Ga2O3 in non-crystalline form, one N2 molecule, at one cell's bottleneck, in a ring of 5 Ga and 5 O atoms, centred 1.68 Å from the nearest atom of the undisturbed glass, closest contact N to O 2.17 Å | transition-state theory on r2SCAN+rVV10 (remark: not checked against measurements; a learned potential made the glass; for the intact gas, which may also react with the glass; a lower path may be missing; uncertain by an order of magnitude or more; a real film may be far more permeable) | log₁₀ gas permeability in mol·m/(m²·s·Pa), that cell, dilute limit, 25 °C: -90.0 | log₁₀ gas permeability in mol·m/(m²·s·Pa), that cell, dilute limit, 200 °C: -62.6 | log₁₀ gas permeability in mol·m/(m²·s·Pa), that cell, dilute limit, 400 °C: -48.7